Simulation summary

Task: estimate the PBEsol result for a slab cut parallel to the (100) plane of Ba₂As (ca. 10 Å thick).
Answer: work function 2.1 eV

Task: estimate the r2SCAN result for the (010) surface of TaRu6Ga5 (Cmmm) (12.8 Å film).
Answer: work function 4.7 eV

Q: What does PBEsol give for the MnNi₃ (0001) surface (P6₃/mmc, No. 194) (film thickness 4.0 Å)?
A: The work function is 4.9 eV.

Task: estimate the BEEF-vdW result for the Ca₅Ag₄Zn (101) surface (P4/mmm, No. 123) (film thickness 3.6 Å).
Answer: work function 3.2 eV

Task: estimate the LDA result for a slab cut parallel to the (110) plane of Sr₄RhAg₂ (approximately 13 Å thick, indexed in the ordered unit cell, with Ba on the outermost Sr sites).
Answer: work function 1.5 eV

Task: estimate the LDA result for the (100) surface of ZrAl2Si (I4/mmm) (9.6 Å film).
Answer: work function 4.6 eV

Task: estimate the HSE06 result for the Pt₂Ni₅ (001) surface (C2/m, No. 12) (film thickness 5.7 Å) (remark: doubtful).
Answer: work function 4.1 eV

Q: What does r2SCAN+rVV10+SOC give for the Ti₂WMoC₄ (11-20) surface (R3m, No. 160) (film thickness 7.6 Å)?
A: The work function is 4.1 eV.